fluorinated monoclinic HfO2(-111), with 18.3 F per nm², Si atom (bonded to 3 H and N; Si-N 1.70 Å) of intact adsorbed trisilylamine, coverage 0.76 per nm²; r2SCAN+rVV10 (remark: the surface is metastable, as it has a lower form; a bond of the surface opens); shortest Si–H bond length: 1.48 Å; longest Si–H bond length: 1.52 Å; height h above the top non-H atom of the adsorbate-free slab: 1.3 Å
bare TiN (100) substrate, Si atom (bonded to 3 H and Cl, and to N of the surface) of intact adsorbed SiH3Cl, surface coverage 0.86 nm⁻²; r2SCAN+rVV10 (remark: at best metastable, as a reacted form is lower); shortest Si–H bond length: 1.49 Å; longest Si–H bond length: 1.54 Å; r(Si-Cl): 2.17 Å; r(Si_ads–N_surf): 1.97 Å; height h above the top non-H atom of the adsorbate-free slab: 2.0 Å
bare InP (110) substrate, Si atom (in H2ISi; bonded to 2 H and I, and to P of the surface) of reacted SiH2I2 (split into H2ISi (on In and P) and I (on In)), surface coverage 0.68 nm⁻²; r2SCAN+rVV10 (remark: other products may be lower); shortest Si–H bond length: 1.48 Å; longest Si–H bond length: 1.49 Å; r(Si-I): 2.50 Å; r(Si_ads–P_surf): 2.21 Å; height h above the top non-H atom of the adsorbate-free slab: 1.3 Å
H/Ru(0001) (1 ML, fcc hollow), Si atom (in C8H23N2Si; bonded to 2 H and 2 N, and to 2 Ru of the surface) of reacted SiH2(NEt2)2 (turned into C8H23N2Si (with H from the slab, on Ru)), surface coverage 0.63 nm⁻²; r2SCAN+rVV10 (remark: other products may be lower); shortest Si–H bond length: 1.64 Å; longest Si–H bond length: 1.70 Å; shortest Si–N bond length: 1.72 Å; longest Si–N bond length: 1.96 Å; length of the shortest bond from silicon to surface ruthenium: 2.34 Å; longest Si–Ru bond length to the surface: 2.44 Å